First-principles data

## tetragonal Ag4O4Si in P42/n, (001) surface plane, 9.3 Å thick
DFT (PBEsol) results
computed band gap: 0.4 eV